Simulation summary

HSE06 gives monoclinic TlCu3Se2 in C2/m a ΔE_f of -0.32 eV/atom.
PBEsol gives tetragonal MgTa4Rh5 in P4/mmm a ΔE_f of -0.48 eV/atom.
LDA predicts that tetragonal Zr4In2N in I41/amd (remark: doubtful: it includes the strain energy of another functional's geometry) has a ΔE_f of -0.91 eV/atom.
PET-MAD-S 1.6+D3(BJ) (machine-learned potential) gives monoclinic CaIn2Te2S2 in C2 a ΔE_f of -0.98 eV/atom.
SevenNet-0 (machine-learned potential) gives trigonal MgPbSnSe3 in P3m1 a ΔE_f of -0.72 eV/atom.
SCAN+rVV10 predicts that monoclinic MgSn2Pb2Se5 in Cm (remark: doubtful: it includes the strain energy of another functional's geometry) has a ΔE_f of -0.64 eV/atom.
PBEsol predicts that orthorhombic ordered BaSi1.5Ge0.5 in Imm2 has a ΔE_f of -0.42 eV/atom.
HSE06 gives trigonal Mg2MnI6 in P-31m (remark: doubtful: it includes the strain energy of another functional's geometry) a ΔE_f of -1.18 eV/atom.
r2SCAN+D3(BJ)-ATM predicts that triclinic PdSe6I2 in P-1 has a ΔE_f of -0.19 eV/atom.
rMS-RPBEl gives tetragonal ordered Cd0.75Zn0.25Te in I-42m a ΔE_f of -0.45 eV/atom.
PET-OMat-S (machine-learned potential) gives tetragonal Mg2Rh2Zn in P4/mbm a ΔE_f of -0.42 eV/atom.
PBEsol gives tetragonal Ti5WZn2 in I4/mmm a ΔE_f of -0.11 eV/atom.